Calculated properties

crystal	symmetry	case	functional	result
GaNi₆Si	P4/mmm	uniaxial strain ∥ [110]: -1%	SevenNet-l3i5 (machine-learned potential)	elastic strain energy 0.750 meV atom⁻¹; axial stress under uniaxial loading (tensile positive) -2.168 GPa
Ga2Al3P2As3	Cm	+1.2% biaxial strain in the (001) plane	DFT (PBE)	elastic strain energy 2.357 meV atom⁻¹; mean in-plane normal stress in the tension-positive convention 1.431 GPa
K₃S₂O	P3	+1.6% (0001) biaxial strain, out-of-plane dimension fixed	DFT (PBE)	elastic strain energy 1.709 meV atom⁻¹; mean in-plane normal stress in the tension-positive convention 0.717 GPa
Si₃GeSn₂	Cm	uniaxial strain ∥ [001]: -2.25%	DFT (PBEsol)	elastic strain energy 4.257 meV atom⁻¹; axial stress under uniaxial loading (tensile positive) -2.364 GPa